| Formula | System | Functional | Remark | Initial-state contribution to the Zn 1s binding energy shift from the average over Zn atoms in the defect-free film [eV] | Initial-state Zn 1s core-level binding energy shift relative to the same atom in the defect-free structure [eV] |
|---|---|---|---|---|---|
| amorphous In-Ga-Zn oxide (In:Ga:Zn = 2:1:3) | Zn atom (bonded to 3 O and 1 H; to 4 O without the defect; 1.79 Å from the defect) at an O vacancy holding one H (charge -1; as H on metal; the missing O was bonded to 1 In and 2 Zn; nearest metals Zn at 1.2 Å, In at 1.8 Å, Zn at 2.0 Å, Zn at 3.2 Å and Zn at 3.3 Å) | r2SCAN meta-GGA | not checked against measurements; a learned potential made the glass; it may ionize in a larger cell; metals trap two of the electrons, and in HSE06 such forms are almost never as stable as charge +1; without the cell's charged background, about 0.2 eV higher per unit of positive charge; with the core hole its sign may differ | 0.93 | 0.82 |
| amorphous indium gallium zinc oxide with an atomic ratio of In:Ga:Zn = 1:3:6 | Zn atom (bonded to 4 O; 2.82 Å from the defect) at interstitial H (charge -1; as H on metal; nearest metals Zn at 1.6 Å, Zn at 1.7 Å, Zn at 2.8 Å, Zn at 2.8 Å and Ga at 2.9 Å) | r2SCAN meta-GGA | not checked against measurements; a learned potential made the glass; usually not the lowest form at this charge; includes a lasting rearrangement of the glass; without the cell's charged background, about 0.2 eV higher per unit of positive charge; with the core hole its sign may differ | 0.28 | 0.05 |
| amorphous indium gallium zinc oxide with an atomic ratio of In:Ga:Zn = 1:3:2 | Zn atom (bonded to 4 O and 1 H; to 5 O without the defect; 2.11 Å from the defect) at an O vacancy with one H 2.5 Å away (charge -1; as H on metal; the missing O was bonded to 2 In, 1 Ga and 1 Zn; the metals nearest to the vacant site are In at 1.8 Å, In at 1.9 Å, Ga at 2.3 Å, Zn at 2.5 Å and Zn at 3.7 Å) | r2SCAN meta-GGA | not checked against measurements; a learned potential made the glass; metals trap two of the electrons, and in HSE06 such forms are almost never as stable as charge +1; without the cell's charged background, about 0.2 eV higher per unit of positive charge; with the core hole its sign may differ | 0.14 | 0.20 |
| amorphous Ga-Zn mixed oxide with a molar Ga-to-Zn ratio of 1:1 | Zn atom (bonded to 4 O; 3.23 Å from the defect) at interstitial H (charge +1; as a hydroxyl; nearest metals Ga at 2.4 Å, Zn at 2.6 Å, Zn at 2.9 Å, Ga at 3.2 Å and Zn at 3.2 Å) | r2SCAN meta-GGA | not checked against measurements; a learned potential made the glass; includes a lasting rearrangement of the glass; without the cell's charged background, about 0.2 eV higher per unit of positive charge; with the core hole its sign may differ | 0.36 | -0.09 |
| amorphous Ga-Zn oxide (Ga:Zn = 1:5) | Zn atom (bonded to 4 O; 3.56 Å from the defect) at interstitial H (charge +1; as a hydroxyl; nearest metals Zn at 2.3 Å, Zn at 2.4 Å, Zn at 2.4 Å, Ga at 2.6 Å and Zn at 3.1 Å) | r2SCAN meta-GGA | not checked against measurements; a learned potential made the glass; includes a lasting rearrangement of the glass; without the cell's charged background, about 0.2 eV higher per unit of positive charge; with the core hole its sign may differ | -0.04 | 0.32 |
| amorphous In-Ga-Zn oxide (In:Ga:Zn = 1:4:1) | Zn atom (bonded to 5 O; 3.02 Å from the defect) at an O vacancy holding one H (charge +1; as H on metal; the missing O was bonded to 2 Ga; nearest metals Ga at 1.8 Å, Ga at 2.4 Å, Zn at 2.7 Å, Ga at 2.9 Å and Zn at 3.0 Å) | r2SCAN meta-GGA | not checked against measurements; a learned potential made the glass; without the cell's charged background, about 0.2 eV higher per unit of positive charge; with the core hole its sign may differ | -0.25 | 0.29 |
| amorphous In-Zn mixed oxide with a molar In-to-Zn ratio of 1:2 | Zn atom (bonded to 4 O; 2.52 Å from the defect) at interstitial H (charge +1; as a hydroxyl; nearest metals Zn at 2.5 Å, In at 2.6 Å, Zn at 2.6 Å, Zn at 2.6 Å and In at 3.0 Å) | r2SCAN meta-GGA | not checked against measurements; a learned potential made the glass; includes a lasting rearrangement of the glass; without the cell's charged background, about 0.2 eV higher per unit of positive charge; with the core hole its sign may differ | -0.34 | 0.09 |
| amorphous In-Zn mixed oxide with a molar In-to-Zn ratio of 2:1 | Zn atom (bonded to 4 O; 2.32 Å from the defect) at interstitial H (charge -1; as H on metal; nearest metals Zn at 2.0 Å, In at 2.0 Å, Zn at 2.0 Å, Zn at 2.3 Å and Zn at 3.1 Å) | r2SCAN meta-GGA | not checked against measurements; a learned potential made the glass; it may ionize in a larger cell; usually not the lowest form at this charge; without the cell's charged background, about 0.2 eV higher per unit of positive charge; with the core hole its sign may differ | 0.40 | -0.01 |
| amorphous Ga-Zn mixed oxide with a molar Ga-to-Zn ratio of 2:1 | Zn atom (bonded to 4 O; 3.82 Å from the defect) at interstitial H (charge -1; as a hydroxyl; nearest metals Ga at 2.3 Å, Zn at 2.4 Å, Ga at 2.5 Å, Ga at 2.5 Å and Zn at 2.7 Å) | r2SCAN meta-GGA | not checked against measurements; a learned potential made the glass; metals trap two of the electrons; includes a lasting rearrangement of the glass; without the cell's charged background, about 0.2 eV higher per unit of positive charge; with the core hole its sign may differ | 0.98 | 0.56 |
| amorphous In-Zn oxide (In:Zn = 1:1) | Zn atom (bonded to 4 O; 3.05 Å from the defect) at an O vacancy holding one H (charge +1; as H on metal; the missing O was bonded to 2 In and 2 Zn; nearest metals Zn at 1.9 Å, In at 2.1 Å, In at 2.2 Å, Zn at 2.3 Å and Zn at 3.0 Å) | r2SCAN meta-GGA | not checked against measurements; a learned potential made the glass; without the cell's charged background, about 0.2 eV higher per unit of positive charge; with the core hole its sign may differ | 0.15 | -0.09 |
| amorphous indium gallium zinc oxide with an atomic ratio of In:Ga:Zn = 5:1:3 | Zn atom (bonded to 5 O; 3.76 Å from the defect) at an O vacancy with one H 3.0 Å away (charge -1; as H on metal; the missing O was bonded to 1 Ga and 2 Zn; the metals nearest to the vacant site are Ga at 1.6 Å, Zn at 1.7 Å, Zn at 2.0 Å, Zn at 3.0 Å and Zn at 3.2 Å) | r2SCAN meta-GGA | not checked against measurements; a learned potential made the glass; it may ionize in a larger cell; metals trap two of the electrons, and in HSE06 such forms are almost never as stable as charge +1; without the cell's charged background, about 0.2 eV higher per unit of positive charge; with the core hole its sign may differ | -0.28 | -0.17 |
| amorphous Ga-Zn mixed oxide with a molar Ga-to-Zn ratio of 1:2 | Zn atom (bonded to 4 O; 3.18 Å from the defect) at interstitial H (charge -1; as H on metal; nearest metals Zn at 1.6 Å, Ga at 2.9 Å, Zn at 3.0 Å, Zn at 3.2 Å and Ga at 3.4 Å) | r2SCAN meta-GGA | not checked against measurements; a learned potential made the glass; usually not the lowest form at this charge; without the cell's charged background, about 0.2 eV higher per unit of positive charge; with the core hole its sign may differ | -0.41 | -0.28 |
| amorphous indium gallium zinc oxide with an atomic ratio of In:Ga:Zn = 1:2:1 | Zn atom (bonded to 5 O; 3.54 Å from the defect) at an O vacancy holding one H (charge +1; as H on metal; the missing O was bonded to 1 In and 2 Ga; nearest metals Ga at 1.7 Å, In at 2.7 Å, Ga at 2.9 Å, Ga at 3.0 Å and Zn at 3.1 Å) | r2SCAN meta-GGA | not checked against measurements; a learned potential made the glass; without the cell's charged background, about 0.2 eV higher per unit of positive charge; with the core hole its sign may differ | -0.61 | -0.30 |